We ran hybrid DFT (HSE06) on La₂Si₃O₉ (P-1) and found that its calculated energy gap is 6.18 eV. We ran r2SCAN+rVV10 on the bismuth indium sulfide Bi₄InS₇ (Cm) and found that its formation energy per atom is -0.43 eV atom⁻¹. When the sodium silver sulfide Na₃AgS₂ (Ibam) is calculated with DFT (r2SCAN), the calculated energy gap is 2.68 eV. When Ag4Hg3Sn2Se9 (P1) is calculated with hybrid DFT (HSE06), the hole Fermi surface complexity factor (HSE06) is 1.0, the HSE06 hole effective mass along the lightest direction is 0.42 m_0, the HSE06 hole effective mass along the heaviest direction is 2.62 m_0, the HSE06 minimum direct VB1–VB2 splitting near the VBM is 0.08 eV, the assured p-type complexity factor at the HSE06 level is 1.0 and the assured hole DOS mass mdh calculated with the HSE06 hybrid functional is 0.87 m_0. When intermetallic LaPdSn (P6₃/mmc) is calculated with DFT (r2SCAN), the formation energy per atom is -0.92 eV atom⁻¹. When the (11-1) surface of Bi11SbF36 (C2) is calculated with DFT (r2SCAN), the surface formation energy is 0.48 J/m2. We ran r2SCAN+rVV10 on the bismuth scandium telluride BiScTe₃ (P2₁/m) and found that its magnetic moment is 0.00 μB/atom. When the strontium chromium fluoride SrCrF₄ (I4/mcm) is calculated with hybrid DFT (HSE06), the formation energy per atom is -3.46 eV atom⁻¹. We ran r2SCAN+U on SrLaNiTaO₆ (Cm) and found that its atomic volume is 12.6 Å^3/atom. When the silver beryllium tin selenide Ag₂BeSnSe₄ (I-4) is calculated with DFT (r2SCAN), the calculated min. direct gap is 0.87 eV. When Ca₃Ag₃SiP₂(10-11) surface (P-62m) is calculated with RPA, on RPBE's structures, the ΔE_ads of CO at the RPA level is -0.93 eV. We ran r2SCAN+rVV10 on ordered MoTe₁.₅Se₀.₅ (P6₃/mmc) and found that its magnetic moment is 0.00 μB/atom. When Ba₂GeO₄ (Pna2₁) is calculated with DD-r2SCANH with spin-orbit coupling, the calculated energy gap is 7.35 eV. We ran DFT (r2SCAN) on the (001) surface of Pr2O2Te (I4/mmm) (remark: may be polar) and found that its surface formation energy is 1.63 J/m2. We ran r2SCAN+U on the sodium lithium manganese oxide NaLi₂MnO₄ (Pmn2₁) and found that its formation energy per atom is -1.93 eV atom⁻¹. When the cadmium zinc indium bromide Cd₇ZnIn₁₆Br₃₂ (C2/m) is calculated with HSEsol, the calculated band gap in the presence of spin-orbit coupling is 2.48 eV, the density ρ is 4.92 g/cm³ and the energy relative to the most stable decomposition products is 20 meV per atom.